Simulation summary

alpha-quartz SiO2 (space group P3221), pair made of Si-site B and a Cu interstitial, net spin moment: 1 μB for charge +1, 0 μB for charge 0 by r²SCAN (remark: such barriers missed their lab check, and real ones can be far lower) -> classical hole capture barrier at charge 0 from the configuration coordinate diagram 0.27 eV, activation barrier for capture of a hole at charge 0, Marcus model 0.14 eV
C-type Y2O3, Y-site Si, Y site with 6 O ligands, mean bond length 2.28 Å, net spin moment 0 μB when the charge is -1 and 1 μB when it is -2, metastable geometry at charge -2 by HISS (remark: it has rearranged away from the named sites; from an extrapolated curve; such barriers missed their lab check, and real ones can be far lower) -> classical electron capture barrier at charge -1 from the configuration coordinate diagram 0.28 eV, Marcus-theory energy barrier to electron capture, initial charge -1 0.28 eV
ZB GaAs, Ga-site Fe, net spin moment: 5 μB for charge 0, 4 μB for charge -1 by HISS (remark: such barriers missed their lab check, and real ones can be far lower) -> classical hole capture barrier at charge -1 from the configuration coordinate diagram 0.01 eV, activation barrier for capture of a hole at charge -1, Marcus model 0.01 eV
monoclinic ZrO2, Zr-site La, net spin moment: 1 μB for charge 0, 0 μB for charge -1 by HSE06 (remark: the same atoms are lower as another defect; the host also self-traps holes; from an extrapolated curve; such barriers missed their lab check, and real ones can be far lower) -> classical hole capture barrier at charge -1 from the configuration coordinate diagram 0.03 eV, activation barrier for capture of a hole at charge -1, Marcus model 0.06 eV
HfZrO4 (space group Pc), Au on Hf's site, net spin 0 μB at charge +1 and 1 μB at charge 0 by r²SCAN (remark: from an extrapolated curve; such barriers missed their lab check, and real ones can be far lower) -> classical electron capture barrier at charge +1 from the configuration coordinate diagram 1.45 eV
beta-Ga2O3 (space group C2/m), pair made of Ga-site Mg and a Ga monovacancy, on a 4-coordinated Ga (⟨Ga–O⟩ = 1.84 Å) and a 6-coordinated Ga (⟨Ga–O⟩ = 2.00 Å), M = 1 μB (q = +1) and 2 μB (q = 0), metastable structure at q = +1, 0 by HSE06 (remark: the same atoms are lower as another defect; may be a broken-symmetry spin state; one charge is never the lowest (negative U); the pair isn't bound at some charges; the carrier changes its orbital on the way; the host also self-traps holes; from an extrapolated curve; such barriers missed their lab check, and real ones can be far lower) -> classical hole capture barrier at charge 0 from the configuration coordinate diagram 0.00 eV
diamond cubic Si (space group Fd-3m), Ge on Si's site next to Zn on Si's site, net spin 2 μB at charge 0 and 1 μB at charge -1 by DD-r2SCAN (remark: the spin is unsure; from an extrapolated curve; such barriers missed their lab check, and real ones can be far lower) -> classical electron capture barrier at charge 0 from the configuration coordinate diagram 1.57 eV, Marcus-theory energy barrier to electron capture, initial charge 0 1.29 eV, classical hole capture barrier at charge -1 from the configuration coordinate diagram 0.12 eV, activation barrier for capture of a hole at charge -1, Marcus model 0.09 eV
wurtzite AlN (space group P63mc), N-site Cl, net spin moment: 0 μB for charge 0, 1 μB for charge -1 by r²SCAN (remark: such barriers missed their lab check, and real ones can be far lower) -> classical electron capture barrier at charge 0 from the configuration coordinate diagram 0.09 eV, Marcus-theory energy barrier to electron capture, initial charge 0 0.09 eV
β-Si3N4 (space group P63/m), Si-site C, net spin moment: 0 μB for charge -2, 1 μB for charge -3 by HSE06 (remark: one charge is never the lowest (negative U); one vibration describes it poorly; such barriers missed their lab check, and real ones can be far lower) -> classical electron capture barrier at charge -2 from the configuration coordinate diagram 1.04 eV
monoclinic HfO2, pair made of Hf-site Mg and an O monovacancy, on O bonded to 3 Hf at 2.08 Å on average, magnetization 0 μB per cell at charge +2 and 1 μB per cell at charge +1 by HSE06 (remark: one charge is never the lowest (negative U); the carrier changes its orbital on the way; one vibration describes it poorly; from an extrapolated curve; such barriers missed their lab check, and real ones can be far lower) -> classical electron capture barrier at charge +2 from the configuration coordinate diagram 0.01 eV, Marcus-theory energy barrier to electron capture, initial charge +2 0.08 eV
diamond-cubic Ge (space group Fd-3m), As–vacancy pair, net spin moment: 1 μB for charge -2, 0 μB for charge -3 by HISS (remark: the carrier changes its orbital on the way; such barriers missed their lab check, and real ones can be far lower) -> classical electron capture barrier at charge -2 from the configuration coordinate diagram 0.03 eV, Marcus-theory energy barrier to electron capture, initial charge -2 0.04 eV, activation barrier for capture of a hole at charge -3, Marcus model 1.02 eV
sinoite (Si2N2O), O-site F, net spin moment: 0 μB for charge +1, 1 μB for charge 0 by HSE06 (remark: one charge is never the lowest (negative U); one vibration describes it poorly; from an extrapolated curve; such barriers missed their lab check, and real ones can be far lower) -> classical electron capture barrier at charge +1 from the configuration coordinate diagram 0.21 eV, Marcus-theory energy barrier to electron capture, initial charge +1 0.06 eV, activation barrier for capture of a hole at charge 0, Marcus model 0.22 eV
c-In2O3, indium–oxygen divacancy, on In bonded to 6 O at 2.19 Å on average, magnetization 1 μB per cell at charge +2 and 0 μB per cell at charge +1 by DD-r2SCAN (remark: one charge is never the lowest (negative U); such barriers missed their lab check, and real ones can be far lower) -> classical electron capture barrier at charge +2 from the configuration coordinate diagram 0.00 eV, Marcus-theory energy barrier to electron capture, initial charge +2 0.00 eV
A-type La2O3, La-site Cu, net spin moment: 1 μB for charge -1, 0 μB for charge -2 by r²SCAN (remark: it has rearranged away from the named sites; one vibration describes it poorly; the host also self-traps holes; from an extrapolated curve; such barriers missed their lab check, and real ones can be far lower) -> classical hole capture barrier at charge -2 from the configuration coordinate diagram 0.08 eV
hexagonal GaN, pair made of Ga-site Zn and a Ga monovacancy, net magnetization 2 μB (q = 0), 3 μB (q = -1), metastable geometry for q = 0 by DD-r2SCAN (remark: the same atoms are lower as another defect; may be a broken-symmetry spin state; the spin is unsure; the carrier changes its orbital on the way; from an extrapolated curve; such barriers missed their lab check, and real ones can be far lower) -> classical hole capture barrier at charge -1 from the configuration coordinate diagram 0.26 eV
monoclinic InGaZnO4 (space group P2/m), pair made of an In monovacancy and a H interstitial, cation-ordered structure, In site coordinated by 6 O, average distance 2.19 Å, total magnetic moment 1 μB for q = -1 and 0 μB for q = -2 by DD-r2SCAN (remark: such barriers missed their lab check, and real ones can be far lower) -> classical electron capture barrier at charge -1 from the configuration coordinate diagram 0.13 eV, Marcus-theory energy barrier to electron capture, initial charge -1 0.17 eV, activation barrier for capture of a hole at charge -2, Marcus model 0.10 eV
wurtzite BeO (space group P63mc), H interstitial, net magnetization 0 μB (q = +1), 1 μB (q = 0), metastable geometry for q = 0 by DD-r2SCAN (remark: one charge is never the lowest (negative U); the carrier changes its orbital on the way; from an extrapolated curve; such barriers missed their lab check, and real ones can be far lower) -> classical electron capture barrier at charge +1 from the configuration coordinate diagram 0.01 eV
anatase TiO2 (space group I41/amd), Ni on Ti's site, net spin 1 μB at charge +1 and 0 μB at charge 0 by r²SCAN (remark: the same atoms are lower as another defect; the host also self-traps holes; from an extrapolated curve; such barriers missed their lab check, and real ones can be far lower) -> classical hole capture barrier at charge 0 from the configuration coordinate diagram 0.16 eV, activation barrier for capture of a hole at charge 0, Marcus model 0.18 eV
3C-SiC (space group F-43m), Ag on Si's site, net spin 2 μB at charge -1 and 1 μB at charge -2 by r²SCAN (remark: the spin is unsure; one charge would lose its carrier to a band; such barriers missed their lab check, and real ones can be far lower) -> classical electron capture barrier at charge -1 from the configuration coordinate diagram 0.07 eV
corundum (Al2O3), Al-site Bi, net spin moment: 1 μB for charge +1, 0 μB for charge 0 by HSE06 (remark: such barriers missed their lab check, and real ones can be far lower) -> classical hole capture barrier at charge 0 from the configuration coordinate diagram 0.73 eV, activation barrier for capture of a hole at charge 0, Marcus model 0.53 eV
cassiterite (SnO2), Sn-site Zn, net spin moment: 1 μB for charge -1, 0 μB for charge -2 by HSE06 (remark: the carrier changes its orbital on the way; such barriers missed their lab check, and real ones can be far lower) -> classical electron capture barrier at charge -1 from the configuration coordinate diagram 0.02 eV, Marcus-theory energy barrier to electron capture, initial charge -1 0.08 eV, activation barrier for capture of a hole at charge -2, Marcus model 0.01 eV
rhombohedral LaAlO3 (space group R-3c), Cr on Al's site, net spin 2 μB at charge +1 and 3 μB at charge 0 by HISS (remark: the carrier changes its orbital on the way; from an extrapolated curve; such barriers missed their lab check, and real ones can be far lower) -> classical hole capture barrier at charge 0 from the configuration coordinate diagram 0.06 eV
rutile GeO2 (space group P42/mnm), N on O's site, net spin 0 μB at charge +5 and 1 μB at charge +4, in a metastable form at charge +4 by r²SCAN (remark: it has rearranged away from the named sites; the same atoms are lower as another defect; an unsure charge correction; such barriers missed their lab check, and real ones can be far lower) -> classical hole capture barrier at charge +4 from the configuration coordinate diagram 0.00 eV
wurtzite ZnO (space group P63mc), pair made of O-site N and a H interstitial, net magnetization 1 μB (q = +1), 0 μB (q = 0), metastable geometry for q = 0 by DD-r2SCAN (remark: the carrier changes its orbital on the way; one vibration describes it poorly; such barriers missed their lab check, and real ones can be far lower) -> classical electron capture barrier at charge +1 from the configuration coordinate diagram 0.86 eV, Marcus-theory energy barrier to electron capture, initial charge +1 0.49 eV, activation barrier for capture of a hole at charge 0, Marcus model 0.00 eV